We ran ωB97M-V//ωB97X-D3(BJ) on gaseous MoMe5 (name: pentamethylmolybdenum) (remark: not checked against measurements) and found that its vertical ionization energy is 7.14 eV, its AIE (cation rearranges) is 6.43 eV, its electron affinity (vertical) is 0.35 eV, its EA_ad is 1.29 eV and its vertical detachment energy (VDE) of the anion is 2.32 eV.
We ran B3LYP-D4/C-PCM on the third intermediate in the aqueous cleavage of the Si-N bond of Si(NH2)3-NHSi(CH3)3 (a cluster model of SiCN) by HF (3 further explicit waters, etchant at 1 mol/L, associative path; at this point: adduct) and found that its Si–N distance to the leaving group is 2.056 angstrom, its new Si–F bond length is 1.719 angstrom and its entering group–reaction centre–leaving group bond angle is 179 deg.